a-InGaZnO4 (cooling rate 270 K/ps), H atom (neighbours Zn at 1.74 Å (which has 3 O), In at 1.91 Å (5 O); nearest O at 2.85 and 2.86 Å) at an O vacancy holding one H (charge 0; as H on metal; the missing O was bonded to 2 In and 2 Zn; nearest metals Zn at 1.9 Å, In at 2.0 Å, In at 2.5 Å, Zn at 2.8 Å and In at 3.5 Å) / r2SCAN (remark: not checked against measurements; a learned potential made the glass; this form is never the stable one in HSE06) / isotropic part of the ¹H hyperfine tensor 25.9 MHz / ¹H hyperfine coupling tensor principal component (smallest in magnitude) 23.9 MHz / ¹H hyperfine coupling tensor principal component (intermediate in magnitude) 24.4 MHz / ¹H hyperfine coupling tensor principal component (largest in magnitude) 29.5 MHz
amorphous Ga-Zn-O with Ga:Zn = 1:1, H atom (neighbours Zn at 1.58 Å (which has 3 O), Zn at 1.71 Å (4 O); nearest O at 2.51 and 2.73 Å) at an O vacancy holding one H (charge 0; as H on metal; the missing O was bonded to 1 Ga and 2 Zn; nearest metals Zn at 1.5 Å, Zn at 2.1 Å, Ga at 2.7 Å, Ga at 3.0 Å and Ga at 3.4 Å) / HSE06 on r2SCAN geometries (remark: not checked against measurements; a learned potential made the glass; this form is never the stable one in HSE06) / isotropic part of the ¹H hyperfine tensor 8.2 MHz / ¹H hyperfine coupling tensor principal component (smallest in magnitude) 7.0 MHz / ¹H hyperfine coupling tensor principal component (intermediate in magnitude) 7.5 MHz / ¹H hyperfine coupling tensor principal component (largest in magnitude) 10.1 MHz
amorphous In-Ga-O with In:Ga = 1:2, H atom (neighbours Ga at 1.58 Å (which has 3 O), In at 2.20 Å (5 O); nearest O at 2.69 and 2.73 Å) at an O vacancy holding one H (charge 0; as H on metal; the missing O was bonded to 2 In and 1 Ga; nearest metals Ga at 1.6 Å, In at 2.2 Å, In at 2.7 Å, Ga at 3.1 Å and Ga at 3.4 Å) / HSE06 on r2SCAN geometries (remark: not checked against measurements; a learned potential made the glass; this form is never the stable one in HSE06) / isotropic part of the ¹H hyperfine tensor 28.8 MHz / ¹H hyperfine coupling tensor principal component (smallest in magnitude) 25.4 MHz / ¹H hyperfine coupling tensor principal component (intermediate in magnitude) 26.9 MHz / ¹H hyperfine coupling tensor principal component (largest in magnitude) 34.1 MHz
a-InGaZnO (In:Ga:Zn = 1:2:1), H that isn't a hydroxyl's at an O vacancy holding one H (charge 0; with one electron trapped on metals) / LAK on r2SCAN geometries (remark: not checked against measurements; a learned potential made the glass; such forms are almost never the stable ones; some sites may ionize in a larger cell) / ⟨a_iso(¹H)⟩ over 13 sites 38 MHz / lowest ¹H A_iso among 13 sites 6 MHz / ¹H Fermi contact hyperfine coupling (highest of 13 sites) 132 MHz / variability (1 SD) of the Fermi contact term of the ¹H hyperfine interaction across 13 sites 38 MHz / isotropic ¹H hyperfine coupling (mean over the 4 sites where it's bonded to 1 Ga) 25 MHz / isotropic ¹H hyperfine coupling (mean over the 3 sites where it's bonded to 1 In and 1 Ga) 61 MHz